First-principles data

Si_Hf substitution in the TiN(001)/amorphous HfO₂/TiN(001) sandwich, distance 3.1 Å to the electrode's outer plane (interface 1), inside amorphous HfO₂, coordinated by 1 N + 5 O, areal density 8.6×10¹³ cm⁻² by LAK (remark: one site in one model; the defect moves or rebonds away from this site) -> number of Bader electrons that the electrode gains from the defect -0.09, Bader charge of the Si atom 3.35 e